First-principles data

Zn2SnO4 (space group P4122), Al on Sn's site | r2SCAN | distance from the Al atom to its nearest neighbour, O (charge +1) 1.85 Å | displacement of the Al atom from the lattice site (charge +1) 0.27 Å | distance from the Al atom to its nearest neighbour, O (charge 0) 1.91 Å | displacement of the Al atom from the lattice site (charge 0) 0.07 Å | distance from the Al atom to its nearest neighbour, O (charge -1) 1.89 Å | displacement of the Al atom from the lattice site (charge -1) 0.02 Å
orthorhombic SrBi2Ta2O9 (space group Cmc2_1), Al substitutional on Ta | HSE06 (remark: this charge state isn't settled) | distance from the Al atom to its nearest neighbour, O (charge +4) 1.82 Å | displacement of the Al atom from the lattice site (charge +4) 0.35 Å | distance from the Al atom to its nearest neighbour, O (charge +2) 1.79 Å | displacement of the Al atom from the lattice site (charge +2) 0.44 Å | distance from the Al atom to its nearest neighbour, O (charge +1) 1.88 Å | displacement of the Al atom from the lattice site (charge +1) 0.28 Å